First-principles data

* Mg2Zn3Te5 (I-4m2), +0.75% uniaxial strain along [110]: r²SCAN (remark: without LO-TO splitting) maximum zone-center phonon frequency (no LO-TO splitting) 302 cm^-1
* ordered Ga0.8Al0.2As (R3m, #160): GGA-PBEsol (remark: without LO-TO splitting) maximum zone-center phonon frequency (no LO-TO splitting) 368 cm^-1
* PbGe2Si2 (R3m, #160): GGA-PBEsol (remark: without LO-TO splitting) maximum zone-center phonon frequency (no LO-TO splitting) 370 cm^-1
* ordered Ta0.5Nb0.5S0.5Se1.5 (P3m1, #156): r2SCAN+D3(BJ) (remark: without LO-TO splitting) maximum zone-center phonon frequency (no LO-TO splitting) 363 cm^-1
* W3VCN (Imm2), -1.5% biaxial strain in the (010) plane: GGA-PBEsol (remark: without LO-TO splitting) maximum zone-center phonon frequency (no LO-TO splitting) 797 cm^-1
* LiHgBr3 (C2/m, #12), +0.5% biaxial strain parallel to (001): CHGNet 0.3.0+D3(BJ) (machine-learned potential) (remark: without LO-TO splitting) maximum zone-center phonon frequency (no LO-TO splitting) 224 cm^-1
* TiTaW2 (Pmmm): SevenNet-l3i5 (machine-learned potential) (remark: without LO-TO splitting) maximum zone-center phonon frequency (no LO-TO splitting) 230 cm^-1
* ordered Ga0.5Al0.5P0.25As0.75 (Fmm2, #42), +1.5% (001) biaxial strain, out-of-plane dimension fixed: r²SCAN (remark: without LO-TO splitting) maximum zone-center phonon frequency (no LO-TO splitting) 399 cm^-1